crystal & symmetry & functional & result \\
\hline
cubic NbFeCoAl & #216 & r²SCAN & mean Bader charge on niobium atoms 0.94 e; mean Bader charge on iron atoms -1.19 e; mean Bader charge on cobalt atoms -1.24 e; mean Bader charge on aluminum atoms 1.49 e \\
HfTiCu2Ge4 & P4mm & r²SCAN & mean Bader charge on hafnium atoms 1.56 e; mean Bader charge on titanium atoms 1.35 e; mean Bader charge on copper atoms -0.16 e; mean Bader charge on germanium atoms -0.65 e \\
AgCdAsTe3 & Cc & r2SCAN+rVV10 & mean Bader charge on silver atoms 0.16 e; mean Bader charge on cadmium atoms 0.59 e; mean Bader charge on arsenic atoms 0.10 e; mean Bader charge on tellurium atoms -0.28 e \\
olivine-type CaYGaO₄ & - & r²SCAN & mean Bader charge on calcium atoms 1.58 e; mean Bader charge on yttrium atoms 2.27 e; mean Bader charge on gallium atoms 1.86 e; mean Bader charge on oxygen atoms -1.43 e \\
orthorhombic C₄H₁₄F₅N₂Sc & #72 & r2SCAN+rVV10 & mean Bader charge on nitrogen atoms -1.16 e; mean Bader charge on hydrogen atoms 0.24 e; mean Bader charge on scandium atoms 2.25 e; mean Bader charge on carbon atoms 0.16 e; mean Bader charge on fluorine atoms -0.80 e \\
monoclinic YPd₄Sn₃ & #6 & r²SCAN & mean Bader charge on yttrium atoms 1.76 e; mean Bader charge on palladium atoms -0.74 e; mean Bader charge on tin atoms 0.41 e \\
tetragonal ScZrCu₂ & #123 & r²SCAN & mean Bader charge on scandium atoms 1.49 e; mean Bader charge on zirconium atoms 1.25 e; mean Bader charge on copper atoms -1.37 e \\
tetragonal La₂Ni₄Ge₃P & #115 & r²SCAN & mean Bader charge on lanthanum atoms 1.55 e; mean Bader charge on nickel atoms -0.32 e; mean Bader charge on germanium atoms -0.37 e; mean Bader charge on phosphorus atoms -0.70 e \\
tetragonal Zr₂NiPdAg₂In₂ & #115 & r²SCAN & mean Bader charge on zirconium atoms 1.56 e; mean Bader charge on nickel atoms -0.84 e; mean Bader charge on palladium atoms -1.10 e; mean Bader charge on silver atoms -0.69 e; mean Bader charge on indium atoms 0.10 e \\
tetragonal NbPt₁₂Zn₃ & #123 & r²SCAN & mean Bader charge on niobium atoms 1.75 e; mean Bader charge on platinum atoms -0.34 e; mean Bader charge on zinc atoms 0.79 e \\
monoclinic CeAc(BO₃)₂ & #15 & r2SCAN+U & mean Bader charge on cerium atoms 2.24 e; mean Bader charge on actinium atoms 2.39 e; mean Bader charge on boron atoms 2.40 e; mean Bader charge on oxygen atoms -1.57 e \\
monoclinic La₃Mg₂SbO₉ & #14 & r²SCAN & mean Bader charge on lanthanum atoms 2.14 e; mean Bader charge on magnesium atoms 1.75 e; mean Bader charge on antimony atoms 3.03 e; mean Bader charge on oxygen atoms -1.44 e \\